- amorphous indium gallium zinc oxide with an atomic ratio of In:Ga:Zn = 1:4:1, Ga atom (bonded to 4 O; 2.63 Å from the defect) at interstitial H (charge +1; as a hydroxyl; nearest metals Ga at 2.3 Å, Ga at 2.6 Å, In at 2.7 Å, Zn at 3.0 Å and Ga at 3.2 Å): HSE06 on r2SCAN geometries (remark: such values missed their lab check; a learned potential made the glass) ⁷¹Ga QCC (C_Q) -26.5 MHz